Calculated properties

* MnPbNa2Br6 (R3), neutral missing bromine atom (site 2 of 2), 30-atom cell, from the pure elements: MACE-MPA-0 (machine-learned potential) energy of formation 2.12 eV